We ran DFT-HSE06 on Mg_Ti (3-fold site) in hexagonal Ti3ZnC2 (space group P63/mmc, hexagonal) (substituted fraction x = 1/24) and found that its near-Fermi-level density of states (DOS, window half-width ≈ 0.4 eV) is 0.318 states/eV per atom.
We ran MACE-MPA-0 (machine-learned potential) on monoclinic K2Na2PdPtAs4 (space group C2/m, monoclinic) and found that its enthalpy of formation is -0.5 eV atom⁻¹.
We ran HSE06+D3(BJ) on LaGeI (space group P-3m1) and found that its theoretical band-gap energy is 0.0 eV.
When the (010) surface of Al3BP3As (space group Pmm2) (9.3 Å film) is calculated with DFT-HSE06, the specific surface energy is 0.9 J/m2.
When the (100) surface of CaRhSb2 (space group P4/nmm) (6.5 Å film) is calculated with BLYP (remark: doubtful), the near-Fermi-level density of states (DOS, window half-width ≈ 0.2 eV) is 0.887 states/eV per atom.
We ran MACE-MPA-0 (machine-learned potential) on the (010) facet of orthorhombic La2Cu2O5 (space group Pbam, orthorhombic) (20.8 Å thick film) and found that its specific surface energy is 0.5 J/m2.
When the (001) facet of monoclinic CuGaOS (space group P21/c, monoclinic) (8.8 Å thick film) is calculated with r2SCAN+SOC, the IP is 5.2 eV.
When P_O (site 1 of 2) in orthorhombic SrHfO3 (space group Pnma, orthorhombic) (substituted fraction x = 1/24) is calculated with DFT-HSE06, the lattice constant a is 5.783 angstrom, the unit cell dimension b is 8.470 angstrom, the length of lattice vector c is 5.777 angstrom, the average distance from the dopant site to its 2 nearest neighbors is 2.468 angstrom and the volumetric strain based on volume per atom is 3.660 %.
As measured, KCNS (Pbcm) has a formation enthalpy of -48.02 kcal/mol (thiocyanate, single crystal). When KCNS (space group Pbcm) is calculated with MACE-MPA-0 (machine-learned potential), the enthalpy of formation is -0.5 eV atom⁻¹.
When the (100) facet of tetragonal ZrCoSi (space group P4/nmm, tetragonal) (16.7 Å thick film) is calculated with DFT-r2SCAN, the work function Φ is 3.9 eV.
When the (100) facet of tetragonal Ti2CuH2 (space group I4/mmm, tetragonal) (9.3 Å thick film) is calculated with r2SCAN+rVV10, the specific surface energy is 2.2 J/m2.
When Bi_S (site 3 of 3) in monoclinic HfS3 (space group P21/m, monoclinic) (substituted fraction x = 1/24) is calculated with r2SCAN+D3(BJ), the lattice constant a is 5.200 angstrom, the unit cell dimension b is 3.592 angstrom, the length of lattice vector c is 9.045 angstrom, the average distance from the dopant site to its 4 nearest neighbors is 2.925 angstrom and the volumetric strain based on volume per atom is 2.780 %.
We ran DFT-HSE06 on neutral V_Au (site 4 of 4) in trigonal Au4In3Sb3 (space group P3m1, trigonal) (supercell of 30 atoms) and found that its near-Fermi-level density of states (DOS, window half-width ≈ 0.4 eV) is 0.319 states/eV per atom.
When the (001) facet of orthorhombic HfB (space group Cmcm, orthorhombic) (9.6 Å thick film) is calculated with optB86b-vdW (remark: doubtful: it includes the strain energy of another functional's geometry), the specific surface energy is 3.1 J/m2.
We ran DD-r2SCANH on Cl_N (site 1 of 2) in orthorhombic BeSiN2 (doped with 6.25% chlorine) and found that its theoretical energy gap between occupied and unoccupied states is 3.606 eV.
When a neutral Cs interstitial in Cs2SeCl6 (space group Fm-3m) (36-atom cell) is calculated with r2SCAN+D3(BJ)-ATM, the net spin magnetic moment per cell is 1 Bohr magnetons and the largest atomic spin magnetic moment is 0.424 Bohr magnetons.
We ran DFT-HSE06 on the (11-20) surface of Mg4SeTe3 (space group R3m) (11.2 Å film) and found that its average nearest-neighbor distance is 2.667 angstrom, its film thickness (nucleus to nucleus) is 9.550 angstrom and its minimum atomic pair distance r_min is 2.482 angstrom.
We ran DFT (LDA) on an isolated sheet of monoclinic HfZrS3Se (space group C2/m, monoclinic) (2-layer-thick film) and found that its electron affinity (EA) is 5.6 eV.
When the (100) facet of tetragonal MgScHf (space group P4/nmm, tetragonal) (6.3 Å thick film) is calculated with WC (remark: doubtful), the near-Fermi-level density of states (DOS, window half-width ≈ 0.2 eV) is 1.385 states/eV per atom.
We ran DFT (LDA) on monoclinic Mn3Co2IrSi6 (space group C2/m, monoclinic) (remark: doubtful: it includes the strain energy of another functional's geometry) and found that its enthalpy of formation is -0.6 eV atom⁻¹.
We ran PBEsol+DMFT on monoclinic Sc3Co2RhPt6 (space group C2/m, monoclinic) and found that its long-time d-shell moment in the paramagnet (maximum over sites) is 1.515 Bohr magnetons, its max. instantaneous d moment is 1.822 Bohr magnetons and its ratio of the quasiparticle effective mass to the band mass is 3.658.
When Bi_Ca in tetragonal CsCaHF2 (space group P4/mmm, tetragonal) (substituted fraction x = 1/6) is calculated with DFT-r2SCAN (remark: doubtful), the largest atomic spin magnetic moment is 0.183 Bohr magnetons.
When Cu_Al (site 2 of 2) in monoclinic Al4Zr2C5 (space group C2/m, monoclinic) (substituted fraction x = 1/12) is calculated with r2SCAN+rVV10, the near-Fermi-level density of states (DOS, window half-width ≈ 0.4 eV) is 0.251 states/eV per atom.
We ran DFT-r2SCAN on the (100) facet of tetragonal Sc5GeS4 (space group I4/m, tetragonal) (8.2 Å thick film) and found that its specific surface energy is 1.0 J/m2.